First-principles data

DFT-r2SCAN predicts that Ca substituting for Rb in RbLaMo2O8 [P4/nnc] (1 in 4) has a substitution energy of -0.5 eV.
SevenNet-l3i5 (machine-learned potential) predicts that Hf substituting for Zr (18-fold site) in Zr2Ru12Si7 [P-6] (1 in 4) has a substitution energy of 0.2 eV.
DFT-r2SCAN predicts that In_{Ti} (site 2 of 2) in rhombohedral La4 O12 Ti3 [No. 148] (1 in 6) has a substitution energy of 7.5 eV.
r2SCAN+rVV10+SOC gives Li_{Zn} (site 4 of 4) in monoclinic ordered BeZn2Se0.5Te2.5 [No. 8] (1 in 12) (remark: doubtful: it includes the strain energy of another functional's geometry) a substitution energy of -0.3 eV.
r2SCAN-L gives Te substituting for P in Ga3AlP2Sb2 [C2] (1 in 8) (remark: doubtful: it includes the strain energy of another functional's geometry) a substitution energy of 1.2 eV.
DFT-r2SCAN gives Si_{In} in tetragonal Rb2KInF6 (1 in 4) a substitution energy of -0.4 eV.
DFT-HSE06 predicts that Te_{Cu} in orthorhombic La2CuO4 (1 in 4) (remark: doubtful: it includes the strain energy of another functional's geometry) has a substitution energy of 1.6 eV.
DFT-PBEsol predicts that Sb_{Ge} in trigonal Al3 Cu1 Ge2 Mg3 [No. 157] (1 in 6) has a substitution energy of 0.3 eV.
DFT-r2SCAN predicts that Zn_{Ge} in monoclinic ordered Hf0.5Ti0.5Ge0.25Si1.75 [No. 5] (1 in 4) has a substitution energy of 0.8 eV.
DFT-PBEsol gives Cl_{Br} in hexagonal Br1 F2 Na1 [No. 194] (1 in 8) a substitution energy of 0.4 eV.
DFT (LDA) predicts that Cs_{Rb} (site 1 of 2) in hexagonal As3 Mo3 Rb2 [No. 187] (1 in 8) (remark: doubtful: it includes the strain energy of another functional's geometry) has a substitution energy of -0.1 eV.
DFT-PBEsol predicts that Se_{B} in AlB2-type TaB2 [No. 191] (1 in 16) has a substitution energy of 7.8 eV.